Relaxed structures from a DFT study of a Ge vacancy near the interface of SiO2 on Si0.75Ge0.25(110) strained to Si

They can include metastable forms and reference structures, such as a clean host or a free molecule. Learned potentials proposed many of the starting structures, and made any amorphous part.

A periodic cell (Ge47H12O146Si256), relaxed in HSE06:
461
Lattice="10.8886 11.5491 0 -10.8886 11.5491 0 -0.1192 0.8476 31.2664" pbc="T T T"
Si 1.511 4.076 0.551
Si -2.923 6.063 0.642
Si 1.509 15.626 0.56
Si 2.86 6.019 0.696
Si 1.466 7.883 0.68
Si -8.164 9.86 0.734
Si 2.727 9.86 0.744
Si -9.395 11.848 0.654
Si 1.501 11.851 0.653
Si -2.953 13.695 0.657
Si 7.931 13.693 0.656
Si -2.932 17.61 0.653
Si 2.859 17.572 0.689
Si 1.461 19.432 0.673
Si -2.822 9.919 0.819
Si 8.054 9.917 0.823
Si -7.99 13.729 0.791
Si 2.901 13.736 0.799
Si -4.18 8.017 0.855
Si 6.698 8.014 0.871
Si -4.261 11.75 0.861
Si 6.619 11.752 0.87
Si -4.209 15.663 0.858
Si 6.686 15.668 0.858
Si 0.016 4.091 2.449
Si -0.007 0.27 2.527
Si -1.396 2.173 2.47
Si -1.392 5.998 2.474
Si 0.004 11.829 2.531
Si -1.39 13.727 2.478
Si 0.015 15.65 2.471
Si -1.402 17.549 2.484
Ge 0.018 7.924 2.601
Si -1.346 9.899 2.633
Ge 0.008 19.476 2.588
Si -1.363 21.445 2.636
Si 4.022 6.017 2.736
Si -6.901 9.879 2.716
Si 3.98 9.878 2.731
Si 4.024 17.574 2.725
Ge -5.495 7.97 2.81
Ge 5.384 7.966 2.829
Si -5.538 11.766 2.796
Si 5.335 11.77 2.8
Si -6.843 13.693 2.802
Si 4.047 13.71 2.81
Ge -5.491 15.642 2.831
Ge 5.404 15.653 2.832
Si 1.287 4.116 4.47
Si -2.683 6.017 4.501
Si -2.725 13.711 4.48
Si 8.143 13.706 4.464
Si 1.278 15.689 4.506
Si -2.696 17.564 4.512
Si 2.662 6.005 4.628
Si 1.306 7.908 4.646
Ge -2.689 9.87 4.622
Ge 8.168 9.868 4.62
Si -9.674 11.769 4.565
Si -4.092 11.801 4.625
Si 1.234 11.796 4.568
Si 6.77 11.805 4.629
Si 2.667 17.572 4.618
Si 1.291 19.463 4.629
Si -4.057 7.915 4.681
Si 6.81 7.909 4.71
Ge -8.244 9.869 4.657
Ge 2.641 9.875 4.675
Ge -8.283 13.695 4.657
Ge 2.609 13.728 4.667
Si -4.029 15.645 4.669
Si 6.862 15.653 4.676
Ge -0.047 4.093 6.44
Ge -1.443 2.114 6.468
Si 4.08 5.989 6.53
Si -1.383 6.054 6.466
Si 10.812 11.726 6.527
Si -0.037 11.763 6.536
Ge -1.428 13.688 6.501
Ge -0.032 15.675 6.512
Si -1.413 17.61 6.486
Si 4.09 17.565 6.514
Si -5.435 7.938 6.585
Si -0.006 7.934 6.594
Si 5.41 7.925 6.61
Si -1.35 9.842 6.6
Si -6.791 9.859 6.574
Si 4.08 9.867 6.601
Si -5.391 11.748 6.579
Si 5.456 11.777 6.58
Ge -6.793 13.694 6.589
Ge 4.082 13.733 6.609
Si -5.42 15.646 6.553
Si 5.482 15.671 6.573
Si -0.043 19.494 6.564
Si -1.435 21.371 6.624
Si 1.313 4.044 8.391
Ge -2.727 6.036 8.44
Ge -2.799 17.582 8.444
Ge 2.699 5.965 8.496
Si 1.368 7.941 8.529
Si -4.109 7.973 8.537
Si -8.145 9.834 8.498
Si 2.74 9.84 8.54
Si 8.055 9.804 8.548
Si -4.029 11.736 8.505
Ge -9.547 11.769 8.457
Ge 1.35 11.789 8.496
Si 6.79 11.78 8.508
Si -8.186 13.719 8.509
Si -2.772 13.708 8.49
Si 2.704 13.746 8.547
Si 8.136 13.706 8.469
Si -4.139 15.62 8.493
Si 1.333 15.632 8.491
Si 6.796 15.625 8.507
Ge 2.72 17.574 8.478
Si 1.333 19.515 8.478
Si 6.604 7.893 8.637
Si -2.649 9.817 8.554
Si -1.362 2.175 10.374
Si 0.055 4.061 10.354
Ge -1.271 6.04 10.405
Ge -5.444 11.733 10.423
Si -6.838 13.649 10.417
Si -1.409 13.719 10.411
Ge -5.526 15.622 10.442
Si -0.017 15.617 10.416
Ge -1.358 17.593 10.406
Si 4.089 17.606 10.429
Si 0.01 19.551 10.427
Si -1.401 21.417 10.408
Si -0.047 23.332 10.413
Si -5.438 7.949 10.48
Si -6.841 9.811 10.459
Si -1.243 9.801 10.493
Si 4.021 9.811 10.52
Si -0.025 11.799 10.468
Ge 5.409 11.772 10.462
Si 4.016 13.718 10.476
Ge 5.429 15.643 10.464
Si 5.184 7.777 10.619
Si 0.23 7.895 10.597
Si 3.693 5.772 10.672
Si 1.69 4.322 12.04
Si -9.539 11.816 12.31
Si -8.189 13.75 12.309
Si -2.787 13.762 12.325
Si 8.175 13.76 12.291
Si 1.321 15.652 12.35
Ge 2.681 17.62 12.346
Ge -2.707 6.06 12.374
Si -4.115 7.989 12.43
Si 6.676 7.974 12.441
Si -8.171 9.911 12.396
Ge -2.688 9.891 12.394
Ge 8.125 9.879 12.368
Si -4.092 11.824 12.389
Si 1.342 11.809 12.389
Si 6.803 11.856 12.401
Si 2.686 13.738 12.403
Si -4.164 15.665 12.388
Si 6.815 15.654 12.403
Ge -2.784 17.608 12.381
Si 1.312 19.58 12.391
Si 2.736 9.919 12.484
Si 1.636 7.857 12.66
Ge -1.205 2.338 14.124
Si 0.258 4.304 14.072
Ge 3.758 6.37 14.098
Si -6.843 13.775 14.23
Ge -1.391 13.806 14.248
Si -5.67 15.809 14.183
Si -1.271 6.094 14.268
Si -5.469 11.871 14.292
Si 5.466 11.911 14.331
Si 4.074 13.774 14.299
Si 0.002 15.732 14.286
Si 5.451 15.663 14.314
Si -1.37 17.643 14.294
Ge 4.116 17.65 14.318
Si -0.027 19.553 14.332
Si -1.408 21.434 14.342
Ge 0.03 23.355 14.296
Si 0.043 8.011 14.396
Si -5.445 8.069 14.377
Si 5.385 8.098 14.4
Si -1.364 9.886 14.375
Si -6.847 9.955 14.364
Si 4.078 10.028 14.421
Ge 0.008 11.828 14.365
Si 1.496 4.168 16.074
Si 1.462 15.685 16.134
Si -4.279 15.759 16.132
Ge -2.757 6.09 16.151
Si 2.723 6.127 16.238
Si -2.799 9.946 16.241
Si 8.082 9.951 16.228
Si -4.137 11.864 16.222
Si 6.851 11.925 16.216
Si -8.107 13.762 16.194
Ge -2.776 13.84 16.224
Ge 8.33 13.844 16.167
Si 6.795 15.68 16.226
Si 2.738 17.617 16.25
Ge -2.839 17.652 16.175
Si -8.173 9.955 16.345
Si -9.521 11.883 16.285
Si 1.364 11.901 16.338
Si 2.793 13.764 16.251
Ge 1.309 19.551 16.34
Si -4.172 8.047 16.366
Ge 1.293 8.034 16.442
Si 6.674 8.069 16.381
Si 2.719 9.981 16.382
Si 0.223 4.25 18.005
Si -1.351 5.977 18.031
Si 0.181 15.783 18.039
Si -1.386 17.521 18.026
Si -1.166 2.377 18.127
Si -6.776 13.772 18.146
Si -1.26 13.935 18.136
Si -1.471 21.56 18.139
Si 4.047 6.062 18.17
Si -1.494 10.021 18.166
Si -5.442 11.835 18.18
Si -0.047 11.862 18.239
Si 5.519 11.867 18.168
Si 4.157 13.778 18.179
Si -5.47 15.715 18.159
Si 5.495 15.692 18.192
Si 4.06 17.554 18.178
Si -0.236 19.554 18.216
Si -0.012 23.398 18.212
Si -5.593 7.973 18.346
Si -0.258 8.027 18.285
Si -6.884 10.007 18.349
Si 5.291 8.013 18.366
Si 4.032 10.063 18.357
O -2.264 5.521 19.328
H -7.706 13.76 19.312
O 8.656 14.327 19.318
O 1.099 4.393 19.41
H 3.258 13.768 19.371
O -2.235 14.348 19.397
O -2.266 17.091 19.355
O 3.123 6.051 19.531
O -2.382 10.171 19.548
O 8.55 10.161 19.537
O -4.48 11.774 19.516
O 6.461 11.777 19.515
O -4.487 15.694 19.484
O 1.034 15.918 19.459
O 3.145 17.492 19.541
O -10.015 11.619 19.58
O 0.835 11.637 19.613
O 6.419 15.677 19.564
O -7.753 10.305 19.73
O 3.167 10.426 19.725
O -4.801 7.711 19.786
O 6.091 7.721 19.796
Si -2.891 4.141 19.899
Si -2.932 15.721 19.908
Si 1.937 5.381 20.387
Si 7.446 10.904 20.445
Si 1.923 16.896 20.4
Si 0.308 7.972 20.542
Si -9.112 10.681 20.544
Si 1.793 10.72 20.548
Si -3.492 10.907 20.45
Si 0.289 19.496 20.492
O 1.172 9.284 20.933
O 1.077 20.835 20.946
O 1.028 6.577 20.978
O 1.052 18.135 20.956
H -1.019 19.512 21.171
H -0.964 8.046 21.281
Si -4.781 8.222 21.315
Si 6.12 8.238 21.323
O -4.259 9.752 21.281
O 6.671 9.756 21.279
O -2.57 4.121 21.456
O -2.839 11.932 21.51
O 8.095 11.929 21.509
O -2.71 15.732 21.481
O 2.521 4.541 21.625
O 2.479 16.074 21.662
O -8.94 11.484 21.925
O 1.941 11.502 21.941
O -6.253 8.237 22.002
O 4.646 8.275 22.005
O -3.891 7.252 22.277
O -3.895 18.811 22.295
O -7.827 13.675 22.557
O 3.078 13.673 22.588
O -5.946 15.528 22.564
O 4.935 15.54 22.557
Si -7.545 15.257 22.71
Si 3.341 15.257 22.729
Si -2.162 4.61 22.918
Si -2.207 16.167 22.932
O -1.71 6.171 22.988
Si -3.203 12.39 23.015
Si 7.696 12.402 23.002
O -4.29 13.572 23.037
O 6.597 13.575 22.998
O -1.724 17.718 23.014
Si -8.822 12.543 23.136
Si 2.064 12.553 23.157
O -0.974 15.259 23.411
O -0.932 3.734 23.461
Si -2.784 7.286 23.478
Si -2.788 18.847 23.495
O 0.69 1.693 23.626
Si -6.435 8.352 23.607
Si 4.46 8.374 23.61
O 0.69 13.264 23.63
Si -4.825 14.976 23.607
Si 6.071 14.98 23.578
O -2.464 8.876 23.664
O -2.458 20.436 23.671
O -3.535 4.399 23.769
O -3.881 11.162 23.778
O 7.018 11.177 23.77
O -1.864 12.811 23.784
O 9.017 12.846 23.787
O -3.549 15.947 23.83
O -7.661 9.312 23.979
O 3.234 9.329 23.987
Si -0.686 2.304 24.181
O 2.917 4.075 24.238
O 4.105 6.903 24.207
Si -0.702 13.852 24.165
O 4.1 18.435 24.213
O -5.053 8.914 24.25
O 5.841 8.934 24.258
O 2.932 15.626 24.261
Si -3.654 9.717 24.412
Si 7.241 9.736 24.415
O -8.208 11.799 24.441
O 2.662 11.805 24.466
O 0.803 10.07 24.841
H 0.4 20.765 24.845
O 0.808 21.63 24.838
H 0.401 9.202 24.856
O -3.046 6.851 25.039
Si -8.485 10.291 24.968
Si 2.396 10.291 24.981
O -5.579 14.834 25.04
O 5.339 14.844 25.025
O -3.052 18.422 25.057
Si -7.027 15.365 25.538
Si 3.893 15.364 25.548
Si 3.593 6.721 25.736
Si 3.601 18.26 25.747
O -0.763 2.547 25.788
O 1.992 6.983 25.846
O -0.781 14.115 25.769
O 1.998 18.51 25.864
O -3.286 9.939 25.967
O 7.606 9.963 25.969
O -0.602 7.153 26.148
O -0.599 18.709 26.151
O -1.829 4.883 26.34
O 3.975 5.25 26.285
Si -2.083 6.477 26.289
O -1.832 16.446 26.346
O 4.003 16.796 26.301
Si -2.082 18.04 26.299
O 2.886 10.043 26.511
O -7.993 10.051 26.499
H -4.216 12.265 26.494
H 6.653 12.275 26.511
O 3.261 14.249 26.514
O -7.67 14.255 26.502
O 4.359 7.85 26.585
O -6.526 7.854 26.58
Si 0.807 7.043 26.941
Si 0.808 18.595 26.95
Si -1.421 3.447 26.96
Si -4.105 10.898 27
Si 6.775 10.906 27.007
Si -1.425 15.006 26.955
O -5.557 10.266 27.208
O 5.327 10.262 27.207
Si -6.806 9.281 27.286
Si 4.079 9.277 27.293
O -2.768 7.032 27.638
O -2.744 14.359 27.647
O 8.144 14.352 27.647
O -2.76 18.594 27.653
O -9.502 12.856 27.828
O 1.394 12.86 27.821
O 0.906 5.768 27.898
O 1.012 8.309 27.907
Si -8.232 13.839 27.945
Si 2.665 13.844 27.947
O 0.889 17.335 27.928
O 1.014 19.875 27.897
O -0.398 3.605 28.205
O -0.394 15.154 28.195
O -3.38 10.892 28.442
O 7.498 10.891 28.45
O -0.997 12.03 28.585
O 9.881 12.03 28.591
O 2.187 3.633 28.721
O -1.189 9.434 28.74
O 2.188 15.192 28.709
O -1.194 20.984 28.742
Si 0.809 4.469 28.825
O -7.023 8.883 28.845
O -7.114 13.059 28.818
O 3.765 13.059 28.837
Si 0.805 16.018 28.831
O -3.497 4.951 28.946
O 3.865 8.88 28.853
O -3.494 16.506 28.949
Si -3.467 6.547 29.004
Si -10.334 12.122 28.995
Si 0.565 12.121 28.989
Si -3.416 14.91 29.016
Si 7.469 14.904 29.014
Si -3.464 18.102 29.014
O -4.975 7.132 29.093
Si 0.372 9.185 29.084
Si -1.939 10.819 29.113
Si 8.941 10.816 29.118
O -4.936 14.399 29.11
O 5.948 14.395 29.109
O -4.973 18.685 29.102
Si 0.368 20.737 29.081
O 1.133 10.612 29.151
O 1.126 22.165 29.16
Si -6.126 7.982 29.855
Si 4.761 7.98 29.865
Si -6.078 13.616 29.924
Si 4.808 13.62 29.933
O -2.581 6.98 30.303
O -2.566 14.468 30.335
O 8.317 14.462 30.334
O -2.583 18.531 30.317
O 0.568 4.86 30.375
O -10.214 12.868 30.427
O 0.688 12.865 30.423
O 0.563 16.389 30.386
O 0.494 8.515 30.545
O 0.494 20.056 30.537
O 3.773 6.976 30.667
O -2.04 10.902 30.716
O 8.838 10.894 30.722
O 3.772 18.533 30.661
O -5.37 12.453 30.794
O 5.511 12.456 30.802
O -5.373 8.982 30.874
O 5.504 8.979 30.891
H -7.333 10.73 30.867
H 3.565 10.728 30.883
O -6.903 14.579 30.925
O 3.99 14.591 30.933
H -5.303 16.55 31.008
H 5.587 16.558 31.012

A periodic cell (Ge47H12O146Si256, charge -1, net moment 1 μB), relaxed in HSE06:
461
Lattice="10.8886 11.5491 0 -10.8886 11.5491 0 -0.1192 0.8476 31.2664" pbc="T T T"
Si 1.504 4.084 0.555
Si -2.933 6.071 0.639
Si 1.502 15.633 0.565
Si 2.854 6.027 0.706
Si 1.46 7.89 0.675
Si -8.173 9.868 0.739
Si 2.72 9.869 0.746
Si -9.402 11.857 0.659
Si 1.492 11.86 0.654
Si -2.964 13.705 0.667
Si 7.925 13.703 0.659
Si -2.941 17.618 0.662
Si 2.851 17.579 0.691
Si 1.451 19.439 0.677
Si -2.831 9.929 0.815
Si 8.049 9.926 0.83
Si -7.998 13.738 0.797
Si 2.895 13.742 0.801
Si -4.191 8.026 0.851
Si 6.691 8.023 0.879
Si -4.272 11.759 0.866
Si 6.615 11.761 0.876
Si -4.22 15.672 0.871
Si 6.675 15.677 0.857
Si -0.017 0.281 2.53
Si -1.404 2.185 2.474
Si 0.006 4.105 2.45
Si -1.404 6.01 2.47
Si -0.008 11.84 2.529
Si -1.403 13.74 2.486
Si 0.005 15.659 2.474
Si -1.413 17.558 2.492
Ge 0.007 7.936 2.59
Si -1.358 9.911 2.627
Ge -0.003 19.485 2.592
Si -1.372 21.455 2.644
Si -6.912 9.889 2.721
Si 3.972 9.889 2.734
Si 4.013 17.583 2.727
Si 4.01 6.029 2.751
Ge -5.506 7.981 2.807
Ge 5.375 7.977 2.837
Si -5.551 11.779 2.797
Si 5.328 11.78 2.804
Si -6.855 13.707 2.809
Si 4.037 13.718 2.813
Ge -5.502 15.655 2.846
Ge 5.393 15.662 2.831
Si 1.272 4.136 4.474
Si -2.695 6.029 4.497
Si -2.74 13.728 4.49
Si 8.137 13.717 4.468
Si 1.265 15.699 4.509
Si -2.706 17.576 4.522
Si 2.651 6.021 4.647
Si 1.291 7.922 4.634
Ge -2.705 9.886 4.613
Ge 8.16 9.878 4.63
Si -9.686 11.784 4.57
Si -4.108 11.818 4.625
Si 1.219 11.807 4.568
Si 6.764 11.816 4.633
Si 2.654 17.582 4.619
Si 1.279 19.474 4.634
Si -4.069 7.928 4.678
Si 6.798 7.919 4.722
Ge -8.259 9.881 4.66
Ge 2.63 9.888 4.676
Ge -8.301 13.716 4.66
Ge 2.596 13.737 4.667
Si -4.045 15.661 4.691
Si 6.852 15.664 4.674
Ge -0.053 4.111 6.449
Ge -1.448 2.131 6.473
Si -1.397 6.068 6.461
Si 10.804 11.74 6.535
Si -0.053 11.78 6.536
Ge -1.448 13.706 6.513
Ge -0.043 15.687 6.518
Si -1.426 17.622 6.498
Si 4.077 17.575 6.512
Si 4.053 6.011 6.569
Si 5.401 7.936 6.627
Si -5.454 7.952 6.578
Si -0.024 7.953 6.573
Si -6.806 9.876 6.574
Si -1.37 9.862 6.59
Si 4.071 9.878 6.601
Si -5.425 11.779 6.569
Si 5.449 11.786 6.582
Ge -6.818 13.724 6.593
Ge 4.071 13.741 6.607
Si -5.438 15.672 6.58
Si 5.467 15.678 6.568
Si -0.053 19.505 6.571
Si -1.443 21.384 6.635
Si 1.305 4.069 8.404
Ge -2.753 6.045 8.428
Si -4.13 7.989 8.525
Si 1.34 7.96 8.502
Si -8.154 9.849 8.503
Si 2.73 9.847 8.536
Si -2.712 9.865 8.514
Ge -9.553 11.788 8.466
Si -4.073 11.777 8.489
Ge 1.342 11.796 8.491
Si 6.785 11.792 8.511
Si -8.197 13.742 8.524
Si -2.797 13.737 8.503
Si 8.129 13.719 8.473
Si 2.696 13.754 8.546
Si -4.171 15.649 8.536
Si 1.328 15.641 8.493
Si 6.78 15.634 8.497
Ge -2.812 17.598 8.457
Ge 2.712 17.584 8.48
Si 1.327 19.528 8.482
Ge 2.689 5.99 8.56
Si 8.048 9.815 8.561
Si 6.589 7.907 8.662
Si -1.367 2.194 10.379
Si 0.048 4.085 10.367
Ge -1.299 6.056 10.382
Si -1.33 9.864 10.435
Ge -5.456 11.755 10.429
Si -6.846 13.674 10.433
Si -1.408 13.731 10.408
Si -0.021 15.63 10.417
Ge -1.362 17.606 10.415
Si 4.086 17.615 10.428
Si 0.007 19.562 10.433
Si -1.4 21.432 10.418
Si -0.046 23.352 10.426
Si -5.446 7.96 10.477
Si 0.099 7.989 10.498
Si -6.846 9.826 10.462
Si 4.014 9.818 10.516
Si -0.036 11.813 10.457
Ge 5.404 11.776 10.463
Si 4.012 13.724 10.474
Ge 5.422 15.649 10.46
Ge -5.558 15.663 10.503
Si 5.17 7.783 10.653
Si 3.63 5.807 10.792
Si 1.699 4.368 12.044
Si -9.527 11.842 12.322
Si -8.181 13.784 12.333
Si -2.772 13.757 12.325
Si 8.173 13.758 12.296
Si 1.323 15.66 12.349
Ge 2.68 17.628 12.346
Ge -2.713 6.059 12.364
Si -4.118 7.99 12.424
Si -8.171 9.925 12.401
Ge -2.701 9.899 12.388
Ge 8.125 9.872 12.376
Si -4.096 11.83 12.393
Si 1.348 11.81 12.373
Si 6.803 11.85 12.403
Si 2.68 13.743 12.398
Si -4.146 15.646 12.424
Si 6.812 15.651 12.397
Ge -2.786 17.604 12.39
Si 1.315 19.591 12.394
Si 1.463 7.925 12.456
Si 6.674 7.971 12.472
Si 2.705 9.902 12.457
Ge 3.882 6.191 14.025
Ge -1.194 2.347 14.124
Si 0.273 4.318 14.073
Si -6.81 13.774 14.249
Ge -1.372 13.792 14.25
Si -1.27 6.096 14.254
Si 0.043 8.013 14.332
Si -5.464 11.861 14.301
Si 5.448 11.855 14.32
Si 4.078 13.743 14.291
Si 5.449 15.641 14.307
Si 0.009 15.728 14.288
Si -5.558 15.757 14.29
Si -1.362 17.638 14.297
Ge 4.121 17.634 14.316
Si -0.022 19.551 14.334
Si -1.399 21.436 14.346
Ge 0.035 23.359 14.301
Si 5.389 8.005 14.438
Si -5.443 8.055 14.375
Si -6.837 9.945 14.365
Si -1.366 9.878 14.368
Si 4.073 9.945 14.398
Ge 0.02 11.814 14.353
Si 1.529 4.173 16.067
Ge -2.749 6.08 16.141
Si 1.473 15.671 16.134
Si 2.821 6.094 16.18
Si -2.792 9.936 16.239
Si 8.104 9.941 16.24
Si -4.12 11.853 16.227
Si 6.848 11.899 16.202
Si 2.8 13.746 16.245
Si -8.091 13.756 16.2
Ge 8.326 13.826 16.158
Si -4.187 15.692 16.2
Si 6.802 15.669 16.214
Ge -2.816 17.636 16.187
Si 2.744 17.605 16.25
Si -8.164 9.949 16.345
Si -9.507 11.88 16.287
Si 1.377 11.878 16.329
Ge -2.708 13.795 16.257
Ge 1.32 19.544 16.338
Si -4.162 8.036 16.361
Ge 1.343 7.987 16.361
Si 6.702 8.062 16.392
Si 2.731 9.956 16.366
Si 0.241 4.241 17.983
Si -1.331 5.97 18.014
Si 0.202 15.771 18.047
Si -1.363 17.509 18.031
Si -1.156 2.372 18.111
Si -1.449 21.559 18.145
Si 4.067 6.034 18.159
Si -0.21 8.011 18.227
Si -1.468 10.003 18.153
Si -5.428 11.825 18.179
Si -0.019 11.843 18.243
Si 5.523 11.842 18.159
Si -6.76 13.764 18.156
Si 4.169 13.762 18.171
Si -1.214 13.907 18.158
Si -5.433 15.694 18.188
Si 5.506 15.679 18.18
Si 4.074 17.542 18.173
Si -0.219 19.547 18.218
Si 0.004 23.396 18.215
Si -5.585 7.964 18.337
Si -6.874 9.999 18.346
Si 4.043 10.031 18.348
Si 5.313 7.986 18.364
O -2.24 5.522 19.322
H -7.687 13.745 19.325
O 8.681 14.328 19.317
O 1.108 4.372 19.398
H 3.272 13.756 19.364
O -2.214 14.328 19.4
O -2.256 17.072 19.352
O 3.148 6.022 19.529
O -2.353 10.146 19.544
O 8.569 10.152 19.545
O -4.458 11.751 19.512
O 6.469 11.758 19.508
O -4.474 15.668 19.537
O 6.438 15.675 19.549
O 1.059 15.916 19.465
O 3.174 17.483 19.548
O -9.997 11.631 19.586
O 0.865 11.609 19.615
O -7.745 10.293 19.731
O 3.189 10.39 19.731
O -4.795 7.7 19.783
O 6.104 7.708 19.806
Si -2.872 4.143 19.885
Si -2.908 15.7 19.915
Si 1.949 5.361 20.368
Si -3.466 10.886 20.44
Si 7.456 10.893 20.441
Si 1.945 16.898 20.402
Si 0.327 7.952 20.494
Si -9.101 10.682 20.543
Si 1.815 10.689 20.549
Si 0.308 19.496 20.488
O 1.18 9.258 20.934
O 1.038 6.559 20.954
O 1.082 18.142 20.958
O 1.078 20.843 20.954
H -0.964 8.019 21.203
H -1.001 19.496 21.168
Si -4.774 8.213 21.307
Si 6.131 8.231 21.325
O -4.235 9.736 21.28
O 6.687 9.747 21.287
O -2.566 4.125 21.449
O -2.82 11.915 21.505
O 8.098 11.925 21.506
O -2.655 15.715 21.486
O 2.519 4.527 21.622
O 2.489 16.075 21.671
O -8.925 11.482 21.928
O 1.956 11.476 21.947
O -6.247 8.238 21.995
O 4.657 8.274 22.012
O -3.894 7.24 22.28
O -3.889 18.804 22.307
O -7.811 13.671 22.565
O 3.073 13.664 22.582
O -5.939 15.531 22.561
O 4.94 15.526 22.558
Si 3.345 15.247 22.729
Si -7.537 15.255 22.704
Si -2.156 4.609 22.91
Si -2.185 16.161 22.94
O -1.704 6.17 22.99
Si -3.197 12.386 23.001
Si 7.705 12.396 22.998
O -4.286 13.568 23.019
O 6.604 13.567 23.004
O -1.712 17.715 23.029
Si -8.812 12.542 23.137
Si 2.068 12.538 23.153
O -0.951 15.262 23.439
O -0.926 3.733 23.456
Si -2.784 7.281 23.475
Si -2.783 18.839 23.504
O 0.701 1.695 23.628
Si -6.435 8.351 23.598
Si 4.469 8.371 23.614
O 0.691 13.243 23.635
Si -4.817 14.971 23.596
Si 6.08 14.974 23.578
O -2.465 8.872 23.66
O -2.45 20.427 23.687
O -3.528 4.394 23.765
O -3.878 11.162 23.772
O 7.032 11.172 23.775
O -1.866 12.816 23.779
O 9.028 12.843 23.781
O -3.537 15.937 23.824
O -7.664 9.308 23.969
O 3.237 9.321 23.992
Si -0.679 2.304 24.177
O 2.925 4.076 24.234
O 4.114 6.901 24.212
O -5.057 8.917 24.247
Si -0.696 13.843 24.174
O 4.098 18.435 24.208
O 5.844 8.936 24.27
O 2.939 15.612 24.263
Si -3.656 9.716 24.404
Si 7.248 9.732 24.422
O -8.203 11.797 24.445
O 2.671 11.801 24.468
H 0.419 9.193 24.806
H 0.401 20.765 24.81
O 0.808 21.63 24.834
O 0.81 10.065 24.852
O -3.049 6.849 25.036
Si -8.484 10.287 24.962
Si 2.404 10.288 24.984
O -5.571 14.829 25.032
O 5.349 14.843 25.029
O -3.055 18.412 25.065
Si -7.019 15.361 25.532
Si 3.902 15.361 25.548
Si 3.595 6.715 25.738
Si 3.602 18.259 25.742
O -0.765 2.549 25.785
O 1.992 6.976 25.844
O -0.784 14.098 25.78
O 2 18.511 25.867
O -3.291 9.939 25.961
O 7.61 9.964 25.977
O -0.605 7.15 26.144
O -0.6 18.699 26.153
O -1.835 4.883 26.341
O 3.981 5.244 26.285
Si -2.087 6.477 26.287
O 4.007 16.796 26.296
Si -2.084 18.032 26.306
O -1.834 16.438 26.352
O -7.994 10.043 26.493
O 2.895 10.046 26.515
H -4.227 12.264 26.482
H 6.636 12.27 26.507
O 3.272 14.249 26.52
O -7.664 14.252 26.497
O 4.355 7.843 26.594
O -6.52 7.851 26.575
Si 0.805 7.045 26.937
Si -1.423 3.447 26.959
Si -4.109 10.899 26.992
Si 6.774 10.905 27.011
Si -1.427 14.998 26.962
Si 0.807 18.594 26.951
O 5.334 10.247 27.222
O -5.559 10.264 27.208
Si -6.806 9.277 27.282
Si 4.079 9.27 27.301
O -2.773 7.035 27.635
O 8.144 14.352 27.65
O -2.746 14.357 27.659
O -2.758 18.591 27.66
O -9.502 12.861 27.825
O 1.395 12.864 27.818
O 0.901 5.776 27.901
O 1.007 8.317 27.895
Si -8.232 13.844 27.94
Si 2.667 13.845 27.949
O 0.891 17.335 27.93
O 1.005 19.876 27.897
O -0.398 3.609 28.202
O -0.392 15.152 28.198
O -3.38 10.901 28.431
O 7.498 10.909 28.452
O -0.997 12.036 28.58
O 9.882 12.038 28.595
O 2.187 3.641 28.71
O -1.192 9.441 28.738
O 2.189 15.194 28.71
O -1.199 20.993 28.743
Si 0.808 4.474 28.824
O -7.031 8.879 28.839
O -7.117 13.064 28.817
O 3.763 13.058 28.842
Si 0.806 16.019 28.834
O -3.501 4.953 28.94
O 3.857 8.876 28.859
Si -3.473 6.55 29.001
Si -10.333 12.128 28.996
Si 0.565 12.126 28.987
Si -3.421 14.914 29.024
Si 7.466 14.907 29.015
O -3.498 16.509 28.953
Si -3.466 18.105 29.022
O -4.983 7.131 29.091
Si 0.371 9.19 29.076
O 1.132 10.617 29.144
Si -1.942 10.826 29.108
Si 8.939 10.827 29.124
O -4.943 14.407 29.114
O 5.944 14.397 29.109
O -4.975 18.69 29.108
Si 0.363 20.742 29.081
O 1.124 22.169 29.155
Si -6.133 7.984 29.854
Si 4.758 7.983 29.874
Si -6.085 13.623 29.927
Si 4.805 13.624 29.938
O -2.589 6.985 30.299
O -2.574 14.476 30.345
O 8.312 14.469 30.336
O -2.588 18.535 30.325
O 0.568 4.862 30.373
O -10.21 12.875 30.425
O 0.685 12.87 30.419
O 0.56 16.391 30.387
O 0.497 8.517 30.535
O 0.488 20.064 30.537
O 3.774 6.979 30.681
O -2.051 10.912 30.709
O 8.834 10.903 30.726
O 3.764 18.538 30.662
O -5.378 12.46 30.795
O 5.51 12.462 30.806
O -5.38 8.989 30.865
O 5.501 8.987 30.893
H -7.344 10.736 30.869
H 3.555 10.741 30.882
O -6.914 14.585 30.924
O 3.984 14.597 30.933
H -5.313 16.559 31.02
H 5.582 16.563 31.007
